First-principles data

crystal  case  method  remark  result
clean Co(0001)  Cl atom (bonded to Mo) of intact adsorbed MoCl5, adsorbed at an areal density of 1.19/nm²  r2SCAN ΔSCF on r2SCAN+rVV10 geometries  not checked against measurements; at best metastable, as a reacted form is lower  Cl 2p3/2 BE shift, initial-state part (adsorbate-free surface WF added, reference: Cl bonded to H in gas-phase HCl) -0.85 eV
bare cubic TaN(100), distorted  Cl atom (bonded to Si, and to Ta of the surface) of intact adsorbed SiMe3Cl, coverage 0.65 per nm²  r2SCAN ΔSCF on r2SCAN+rVV10 geometries  not checked against measurements; the thin slab distorts; the surface is metastable, as it has a lower form; the slab is probably too thin, so it may be 0.4 eV off; at best metastable, as a reacted form is lower  initial-state part of the Cl 2p3/2 shift (relative to Cl bonded to Si in gaseous SiMe3Cl, after adding the adsorbate-free surface's work function) 1.52 eV
clean Ir(111)  Cl atom (bonded to Mo) of intact adsorbed MoOCl4, adsorbed at an areal density of 0.98/nm²  r2SCAN ΔSCF on r2SCAN+rVV10 geometries  not checked against measurements; partly dissociated, with a bond stretched by over 18%; at best metastable, as a reacted form is lower  Cl 2p3/2 BE shift, initial-state part (adsorbate-free surface WF added, reference: Cl bonded to Mo in gas-phase MoOCl4) -0.55 eV
clean Mo(110)  Cl atom (bonded to Al) of intact adsorbed AlCl3, adsorbed at an areal density of 0.89/nm²  r2SCAN ΔSCF on r2SCAN+rVV10 geometries  not checked against measurements; at best metastable, as a reacted form is lower  Cl 2p3/2 BE shift, initial-state part (adsorbate-free surface WF added, reference: Cl bonded to Al in gas-phase AlCl3) -1.06 eV
α-cristobalite SiO2(101) with 4.9 Q³ silanols/nm²  Cl atom (in Cl3MoO; bonded to Mo; one of 3 alike) of the adsorbed product of the step O-H* + MoOCl4 → O-MoOCl3* + HCl, adsorbed at an areal density of 0.61/nm²  r2SCAN ΔSCF on r2SCAN+rVV10 geometries  not checked against measurements; the product may have lower forms  initial-state contribution to the Cl 2p3/2 core-level shift relative to Cl bonded to Mo in gas-phase MoOCl4 0.01 eV
bare amorphous InGaZnO4  Cl atom (in a molecule with no bond to the surface; bonded to 2 F) of intact adsorbed ClF3, coverage 0.86 per nm²  r2SCAN ΔSCF on r2SCAN+rVV10 geometries  not checked against measurements; one small patch, and a learned potential made the glass; partly dissociated, with a bond stretched by over 18%; at best metastable, as a reacted form is lower  initial-state part of BE(Cl 2p3/2) − BE(2p3/2 of Cl bonded to 3 F in ClF3 gas) -0.46 eV
hydroxylated m-HfO2(-111) with terminal and bridging OH coverages of 2.3 and 2.3 nm⁻²  Cl atom (bonded to Mo; one of 2 alike) of intact adsorbed MoOCl4, adsorbed at an areal density of 0.76/nm²  r2SCAN ΔSCF on r2SCAN+rVV10 geometries  not checked against measurements; partly dissociated, with a bond stretched by over 18%; a bond of the surface opens  initial-state contribution to the Cl 2p3/2 core-level shift relative to Cl bonded to Mo in gas-phase MoOCl4 -1.04 eV
Si0.5Ge0.5(100), with OH on each dimer's Si and H on its Ge, on alternate sides of the row  Cl atom (bonded to Mo; one of 2 alike) of intact adsorbed MoO2Cl2, coverage 0.82 per nm²  r2SCAN ΔSCF on r2SCAN+rVV10 geometries  not checked against measurements; one random arrangement of the alloy; at best metastable, as a reacted form is lower  initial-state contribution to the Cl 2p3/2 core-level shift relative to Cl bonded to Mo in gas-phase MoO2Cl2 -0.86 eV